Calculated properties

r²SCAN run on amorphous In-Ga-Zn oxide (In:Ga:Zn = 2:1:3), 24 In atoms, defect-free, quenched sample 3 (remark: not checked against measurements; a learned potential made the glass) finished: initial-state In 1s XPS shift (std. dev. over atoms) = 0.22 eV, lowest initial-state In 1s core-level shift (CLS) with respect to the mean binding energy = -0.38 eV, largest positive deviation of the initial-state In 1s core-electron binding energy (CEBE) from its mean over the atoms = 0.56 eV
r²SCAN run on amorphous In-Ga-O with In:Ga = 3:1, 54 In atoms, defect-free, quenched sample 6 (remark: not checked against measurements; a learned potential made the glass) finished: initial-state In 1s XPS shift (std. dev. over atoms) = 0.29 eV, lowest initial-state In 1s core-level shift (CLS) with respect to the mean binding energy = -0.79 eV, largest positive deviation of the initial-state In 1s core-electron binding energy (CEBE) from its mean over the atoms = 0.54 eV